First-principles data

Crystal & Symmetry & System & Functional & Remark & Result \\
\hline
Si & - & (Al_Si + V_Si) complex, charge -2, spin 1/2, about C2h symmetry, nucleus: Al with 6 Si at 2.70 to 2.74 Å, part of the defect, 2.73 Å from the atom with the most spin & HSE06 hybrid DFT & the isotropic part lacks core polarization & smallest-magnitude principal value of the ²⁷Al hyperfine tensor -64.4 MHz; ²⁷Al principal hyperfine constant A_ii (middle in magnitude) -67.6 MHz; aluminum-27 A-tensor principal value with the largest magnitude -69.9 MHz \\
HCHO on clean Ru(0001) & - & coverage 0.99 per nm², intact & RPBE & the same calculation in r2SCAN+rVV10 missed its lab check & adsorbate binding energy E_b (more negative = stronger binding) -0.63 eV \\
*HCN → *CH + *N on t-WSi₂(112) (tetragonal phase, Si-terminated) & - & - & r2SCAN+rVV10//rev-vdW-DF2 & the same calculation in rev-vdW-DF2 missed its lab check; the surface itself rearranges & E_a from the adsorbed reactant 0.99 eV; apparent activation energy relative to the gas-phase reactant -0.79 eV \\
low-density non-crystalline InGaZnO₄ (mass density 5.53 g/cm³) & - & O atom (bonded to 3 Ga; 2.76 Å from the defect) at an O vacancy (charge 0; the missing O was bonded to 1 In and 2 Ga; nearest metals Ga at 1.6 Å, In at 1.7 Å, Ga at 2.5 Å, Zn at 3.0 Å and Ga at 3.5 Å) & r2SCAN meta-GGA & not checked against measurements; a learned potential made the glass; with the core hole its sign may differ & initial-state ΔBE(O 1s) vs. the O mean in the defect-free film 0.72 eV; change in the atom's initial-state O 1s binding energy on introducing the defect -0.03 eV \\
fluorite-type CoSi2 & Fm-3m & B migration by the vacancy mechanism, path: the lowest for long-range travel, on Si's site, paired with a vacancy of Si & DFT (PBEsol) & a rival form or path lies close; not checked against measurements & lowest principal value of the elastic dipole difference, saddle point minus orientation-averaged ground state (positive = expansive) -5.9 eV; ΔP_2 (ΔP_1 ≤ ΔP_2 ≤ ΔP_3), principal values of the saddle-point elastic dipole minus the orientation-averaged ground-state dipole, positive = expansive -1.4 eV; highest principal value of the activation elastic dipole tensor (saddle point minus orientation-averaged ground state, positive for expansion) 14.8 eV \\
the gas-phase dissociation InH2(NH2) → InH2 + NH2 & - & - & CCSD(T)//ωB97X-D3(BJ) & not checked against measurements & BDE at 0 K 3.32 eV \\
a 6-atom Sb cluster on a free monolayer of MoS2, with one top S in 16 missing & - & unreacted with the surface & HSE06+D3(BJ)//r2SCAN+rVV10 & the same calculation in r2SCAN+rVV10 missed its lab check; only one of the forms has an atom in the vacancy; the flat form isn't level & energy of the heaped or upright form less the flat-lying form -4.36 eV \\
gas-phase dissociative electron attachment e⁻ + WCp(CO)2 → W(CO)2⁻ + Cp & - & - & PBE0-D3(BJ)//ωB97X-D3(BJ) & not checked against measurements; a ground state's spin is unsure & thermodynamic threshold (T = 0 K) 3.23 eV \\
an extra Cu atom in hydrogenated amorphous silicon carbonitride (SiCN:H) with 21% H & - & charge +2, Fermi level at mid-gap, mean over cells' lowest sites & HSE06 on r2SCAN geometries & not checked against measurements; the glass is a bond-switching model; the guest binds to a flaw of the glass in some cells; an electronic state is unsure; the glass settled further in some cells & dissolution energy with respect to a free Cu atom -0.15 eV \\
an extra Cu atom in amorphous CaMgSi2O6 & - & charge +1, Fermi level at mid-gap, mean over cells' lowest sites & r2SCAN meta-GGA & not checked against measurements; a learned potential made the glass & solution energy with bulk copper as the reference state 1.01 eV; dissolution energy with respect to a free Cu atom -2.89 eV \\
Mn at the coincidence interface of Cu(111) with β-Si3N4(0001) & - & one solute atom per 0.50 nm², matched at 9:1 surface cells, rotated by 0°, Si3N4 strained by -0.3% and -0.3% & RPBE & not checked against measurements; an idealized interface, with no sites tried inside the Si3N4 & ΔE_seg for the most stable segregation site, bulk Cu substitutional reference (negative = attractive) -0.47 eV \\
(110)-oriented orthorhombic ZrSi₂ surface & Cmcm, No. 63 & outer planes as cut: Si/Si/Si/Si at depths of 0.0/0.7/1.1/1.8 Å, axes: 3.7 × 14.8 × 3.7 Å & r2SCAN+rVV10//rev-vdW-DF2 & not checked against measurements & surface energy γ (at mid-range chemical potentials) 2.03 J/m2 \\
formation of [Ta(C₆H₅O)(OH)₄(H₂O)] and H₂O from [TaO(OH)₃(H₂O)₂] and C₆H₆O in aqueous solution & - & ligand, in any protonation state: phenolate & PBE0-D3(BJ)/SMD//B3LYP-D4 with 12 explicit outer waters & not checked against measurements, and ωB97M-V/SMD's mean absolute error on binding constants is 1.8 log units & log_10 K (25 °C) 2.3 \\
the reaction CH3CH(CH3)NH* → CH3CH(CH3)N* + H* on Al/Ni-terminated NiAl(110) & - & - & harmonic transition-state theory on rev-vdW-DF2 & this method missed its lab check on barriers & log10 k_fwd (s⁻¹) at 200 °C 5.6; log10 k_fwd (s⁻¹) at 300 °C 6.9; log10 k_fwd (s⁻¹) at 400 °C 7.9; common logarithm of the rate constant of the back reaction in s⁻¹ per site, at 300 °C and unit coverages 3.9 \\
gas-phase reaction Cu(hfac)2 → Cu(CF3C(O)CHCO)(hfac) + CF3 & - & hfac: hexafluoroacetylacetonate & r2SCAN-D4//PBE0-D3(BJ) & not checked against measurements & heat of reaction, ΔH, at 298 K 306.0 kJ/mol \\
gaseous HfCpH⁻ & - & doublet, anion of: (cyclopentadienyl)hydridohafnium & B2GP-PLYP-D3(BJ)//ωB97X-D3(BJ) & spin-contaminated & electronic energy of the quartet relative to the doublet 0.32 eV \\
vacant O site in amorphous In–Ga–Zn oxide (In:Ga:Zn = 3:1:1) & - & Fermi level at the conduction band minimum, against ½O2 & DD-PBE0 & a learned potential made the glass; not checked against measurements & standard deviation across samples of the minimum formation energy over all sites, charge +2 0.37 eV; standard deviation across samples of the minimum formation energy over all sites, charge 0 0.14 eV \\
pristine Cu(111) & - & C atom (bonded to 3 H and N; one of 2 alike) of intact adsorbed HNMe2, coverage 1.14 per nm² & r2SCAN+rVV10 & - & d_min(C–H) 1.09 Å; max. C-H bond distance 1.10 Å; length of the C–N bond 1.47 Å; perpendicular height above the outermost heavy atom of the adsorbate-free substrate 2.9 Å \\
Ti on W's site beside an adatom of H in free-standing monolayer 2H-WS2 & - & - & HSE06 hybrid DFT & the same atoms are lower as another defect; not checked against measurements & pair binding energy for neutral pair from neutral constituents (> 0 is attractive) 1.71 eV \\
amorphous Al₂O₃ with 7.2 OH/nm² & - & full inhibitor layer of butyltrihydroxysilane (bound by Si(nBu)(OH)3 + OH* → SiC4H11O3* + H2O), 1.11 nm² cell, 3.6 molecules per nm² & r2SCAN+rVV10 & one patch of a glass that a learned potential made; sensitive to the site; the slab has a lower form & mean interatomic distance of the O-Al bonds to the surface 1.86 Å; mean Q_Bader of a molecule's largest adsorbed fragment -0.88 e; change in surface dipole moment per simulation cell from the uninhibited surface (positive when its positive end faces outward) -0.14 e Å \\
tetragonal polymorph of ZrO₂ (P42/nmc) with 12.5% of its cation sites taken by La and 12.5% by Ta & - & stress-free, one quasi-random Zr24La4Ta4O64 cell & r2SCAN meta-GGA & not checked against measurements & calculated band gap (counting any defect levels) 4.23 eV \\
corundum-type Ga₂O₃ & - & Ti_Ga, charge +1, no free-carrier scattering, 1e20 defects/cm³, 300 K, relaxation-time approximation & HSE06 (partly with r2SCAN force constants) + T-matrix and Boltzmann transport & the same calculation in r2SCAN missed its lab check on dopants that give free carriers; the defect's scattering is probably a little low & 50% accumulation frequency of the lattice thermal conductivity 2.6 THz; MFP below which phonons contribute 50% of the lattice thermal conductivity 60 nm \\
polar orthorhombic ZrO₂ with Ti substituting for 6.25% of the cations & - & (001) film at +1% biaxial strain, one quasi-random Zr30Ti2O64 cell, uniform polarization reversal with the polar and spacer layers swapping roles & r2SCAN+rVV10 & - & transition-state cell volume normalised by the number of cation sites 34.46 Å^3; calculated band gap (at the transition state) 3.63 eV \\
free-standing ZrO₂ slab (parent phase: monoclinic P21/c, orientation: (1̄11), cation layers: 2) & - & with 4 × (O replaced by 2 F) on each face per 44 Å² cell & r2SCAN+rVV10 & not checked against measurements; it may have no barrier to the lower form; only metastable & mean bond length of F bound to 3 cations (inside the film) 2.34 Å; mean Bader charge of F bound to 3 cations (inside the film) -0.80 e \\
surface reaction CH₃CH₂CH₂C_ads → CH₃CH₂CHC_ads + H_ads on single-crystal Ir(211) & - & - & RPBE//rev-vdW-DF2 & - & E_a from the adsorbed reactant 0.54 eV \\
CH₃CHCHC(CH₃)O on Al/Sc-terminated Al₃Sc(111) & - & - & detailed balance with unit sticking on r2SCAN+rVV10//rev-vdW-DF2 & the same calculation in rev-vdW-DF2 missed its lab check on binding energies & log10(k_des/s⁻¹) at 200 °C -6.1; log10(k_des/s⁻¹) at 300 °C -1.8; log10(k_des/s⁻¹) at 400 °C 1.3 \\
the gas-phase dissociation MgBr⁻ → Mg + Br⁻ & - & - & ωB97M-V//ωB97X-D3(BJ) & not checked against measurements & 0 K dissociation energy 0.86 eV \\
clean Si(001)-2×1 terminated by a monolayer of Ge & - & reaction PH3(g) → PH2* + H* (dissociative adsorption) at the two atoms of one dimer (bare Ge and bare Ge), 2.36 nm² cell & r2SCAN+rVV10 & this method missed its lab check on barriers & activation barrier from the adsorbed state 0.90 eV; E_TS − E(separated reactants) -0.19 eV; activation energy of the reverse reaction 1.42 eV \\
O vacancy near the interface of SiO₂ on Si₀.₇₅Ge₀.₂₅(001) strained to Si & - & 0.9 Å into the Si0.75Ge0.25 from interface 1, total charge +1, reaction: Si-H-Si → Si-Si + H on a nearby anion & r2SCAN meta-GGA & one path at one site in one model; only H's modes are counted; not checked against measurements & ΔE_ZPE‡ (forward, H) -0.052 eV; zero-point energy contribution to the forward reaction barrier for deuterium -0.037 eV; zero-point energy correction to the reverse barrier for hydrogen -0.189 eV; ZPE(transition state) − ZPE(final state) for deuterium -0.133 eV; zero-point energy contribution to ΔE of reaction, with hydrogen 0.136 eV; reaction ZPE change, products minus reactants, with D 0.096 eV \\
gas-phase dissociation Si(CH2SiMe3)F3 → Si(CH2SiMe3)F2 + F & - & - & ωB97M-V//ωB97X-D3(BJ) & not checked against measurements & BDE at 0 K 7.06 eV \\
the gas-phase reaction InMe2(OSiMe3) → InMe2 + OSiMe3 & - & - & a collision-limit estimate on CCSD(T)//PBE0-D3(BJ) & not checked against measurements & log₁₀ of the upper-bound high-pressure-limit rate coefficient in s⁻¹ at 200 °C -27.3; log₁₀ of the upper-bound high-pressure-limit rate coefficient in s⁻¹ at 300 °C -19.1; log₁₀ of the upper-bound high-pressure-limit rate coefficient in s⁻¹ at 400 °C -13.4 \\
amorphous Si₂N₂O with surface coverages of 1.7 nm⁻² for NH₂, 3.4 nm⁻² for OH and 3.4 nm⁻² for NH & - & reaction O-H* + GeH4 → O-GeH3* + H2, 1.18 nm² cell & HSE06-D3(BJ)//r2SCAN+rVV10 & not checked against measurements; its edge-sharing tetrahedra may be unusually reactive; one patch of a glass that a learned potential made; the slab has a lower form & final-state energy with products adsorbed, relative to reactants at infinite separation -0.24 eV; overall energy change of reaction from isolated reactants to isolated products -0.16 eV; gaseous product desorption energy 0.08 eV \\